DFT (r2SCAN) predicts that LaCrAl$_5$ (P4/mmm, No. 123) has a maximum local spin magnetic moment μ$_{spin}$ within a sphere of 2.92 μB.

r2SCAN+U gives CeCrSbO$_6$ (P-31c, No. 163) a maximum local spin magnetic moment μ$_{spin}$ within a sphere of 2.40 μB.